Simulation summary

| Formula | Space group | System | Functional | Remark | Result |
|---|---|---|---|---|---|
| polar Pca2₁ HfO$_2$ containing Sm on 6.25% of cation sites together with compensating O-site vacancies on 1.56% of O sites | - | fully relaxed, one Hf$_{30}$Sm$_2$O$_{63}$ SQS, uniform shift-across (SA) switching path through Pbcm, O passing through the cation planes | r2SCAN+rVV10 | - | average relative displacement of anions and cations on polarization reversal 0.698 angstrom; effective charge per anion over the polarization reversal path -2.04 e |
| CoSi2 | - | (132) surface, fluorite structure, unreconstructed, terrace ending in a whole Si-Co-Si layer, vicinal to (111), lowest-energy edge termination in PBEsol at midway chemical potentials, whose least coordinated atom is Si with 5 neighbours, with 1 more Si atom per period than the crystal and its terraces would have | DFT-PBEsol | not checked against measurements | WF 4.94 eV |
| tetragonal (P42/nmc) HfO2 with Si on 6.25% of the cation sites and uncompensated vacancies on 1.56% of the O sites | - | stress-free, one quasi-random Hf30Si2O63 cell | DFT-PBEsol | the same calculation in r2SCAN+rVV10 missed its lab check; the tetragonal cell is distorted, and is tetragonal only on average | tr(ε^S)/3 (static, relative) 43.1; smallest eigenvalue of the static ε$_r$ tensor at zero strain change 20.5; intermediate principal value of the clamped static dielectric tensor 43.3; maximum principal value of the clamped static dielectric tensor (constant strain) 65.6 |
| InGaZnO4 | P2/m | interstitial O next to interstitial O, with its cations ordered, in its lowest form at each charge | hybrid DFT (HSE06) | the pair may not be bound; not checked against measurements | (2+/0) thermodynamic transition level above the valence band edge 0.77 eV; shift per unit pressure of the (+2/0) defect level measured from the valence band edge, E$_T$ − E$_V$ -22 meV/GPa; linear pressure coefficient of E$_{CBM}$ − ε(+2/0) 45 meV/GPa |
| w-GaN with Zn at 6.25% of the metal sites and charge-balancing vacancies at 2.08% of the N sites | - | fully relaxed, single Ga$_{45}$Zn$_3$N$_{47}$ SQS | DFT (r2SCAN) | the same calculation in r2SCAN+rVV10 missed its lab check | ε$_{xx}$^∞ (x ⊥ c) 5.61; high-frequency dielectric constant parallel to the c axis 5.79 |
| CH$_3$CCH adsorbed on θ-CuAl$_2$(001) with Al termination | - | - | RPBE//rev-vdW-DF2 | the same calculation in rev-vdW-DF2 missed its lab check on binding energies | adsorption free energy in the harmonic approximation at 200 °C and 10 Pa -0.31 eV; adsorption free energy in the harmonic approximation at 300 °C and 10 Pa -0.06 eV; adsorption free energy in the harmonic approximation at 400 °C and 10 Pa 0.20 eV |
| NH* → H* + N* on Al/Co-terminated CoAl(110) | - | - | rev-vdW-DF2 | not checked against measurements | ΔE$_r$ (each adsorbed species calculated separately) -0.18 eV |
| Ir(111)-(2×2) with 0.25 ML of O in fcc sites | - | O atom (in C6H5CoO; bonded to C, and to Ir of the surface) of reacted CoCp(CO)2 (split into C6H5CoO (on Ir) and CO (on Ir)), adsorbed at an areal density of 0.98/nm² | r2SCAN on r2SCAN+rVV10 geometries | other products may be lower | ground-state Bader charge of O -1.10 e; q$_{Bader}$(O) with the core hole (hole charge included) -0.74 e; Bader electrons gained by the adsorbate upon core-hole creation (overestimates the charge transfer) 0.85 |
| CCN(ads) → CN(ads) + C(ads) on Ru(0001) | - | - | harmonic transition-state theory on RPBE//rev-vdW-DF2 | - | log10 of the forward rate constant in s⁻¹ at 200 °C 1.0; log10 of the forward rate constant in s⁻¹ at 300 °C 3.0; log10 of the forward rate constant in s⁻¹ at 400 °C 4.4; log10(k$_{rev}$/s⁻¹) at 300 °C, per site at unit coverages 0.4 |
| t-Hf$_{0.5}$Zr$_{0.5}$O$_2$:Ca (P42/nmc) with 3.12% Ca on the cation sublattice and 1.56% charge-compensating V_O on the O sublattice | - | coherent with the (001) plane of the polar phase at -3% biaxial strain, in its own most stable orientation, one SQS supercell (Zr$_{16}$Hf$_{15}$CaO$_{63}$) | r2SCAN+rVV10 | - | CN_eff(O) 3.3; mean bond length at O sites 2.132 angstrom |
| F⁻ + SiBr$_2$I⁺ ion-pair channel of gas-phase SiFBr$_2$I under electron impact | - | - | B2GP-PLYP-D3(BJ)//ωB97X-D3(BJ) | not checked against measurements | thermodynamic threshold energy at 0 K 10.29 eV |
| amorphous Al$_2$O$_3$ with no terminating surface groups | - | HfCl4 adsorbed, simulation cell cross-section 1.11 nm² | r2SCAN+rVV10 | one patch of a glass that a learned potential made | shortest distance from the molecule's Hf to the surface's O 2.13 angstrom; shortest distance from the molecule's Cl to the surface's Al 2.25 angstrom; max. Δd/d$_0$ of the molecule's Hf-Cl bonds on adsorption 12 %; net molecular charge in the adsorbed state (Bader partitioning) -0.22 e |
| unsupported 16-cation-layer ZrO$_2$ (110) slab cleaved from the monoclinic P21/c phase | - | zero adsorbate coverage | r2SCAN+rVV10 | not checked against measurements | d_1,2 (cation layers numbered from the surface, mean of both surfaces) 1.272 angstrom; d_2,3 (cation layers numbered from the surface, mean of both surfaces) 2.271 angstrom; d_3,4 (cation layers numbered from the surface, mean of both surfaces) 1.454 angstrom; d_4,5 (cation layers numbered from the surface, mean of both surfaces) 2.155 angstrom; d_5,6 (cation layers numbered from the surface, mean of both surfaces) 1.503 angstrom; d_6,7 (cation layers numbered from the surface, mean of both surfaces) 2.128 angstrom |
| Si-I | - | defect pair of substitutional zinc and fluorine at an interstitial site, charge 0, Cs symmetry, local vibrational mode: the only one, mainly a stretch of Si-F | RPBE at r2SCAN's lattice | - | harmonic vibrational frequency (64-site supercell, single k-point) 707 cm⁻¹ |
| monoclinic HfO2 | P21/c | interstitial Li, net spin 1 μB at charge 0 and 0 μB at charge -1 | HISS | one charge is never the lowest (negative U); such values missed their lab check | optical ionization energy (vertical) for electron detrapping from charge -1 1.35 eV |
| SiMe3(NMe2) adsorbed on amorphous SiO2 with 4.1 F per nm² | - | molecularly adsorbed at 0.69 per nm² | r2SCAN+rVV10 | not checked against measurements; one small patch, and a learned potential made the glass; the surface is metastable, as it has a lower form | adsorbate binding energy E$_b$ (more negative = stronger binding) -0.66 eV |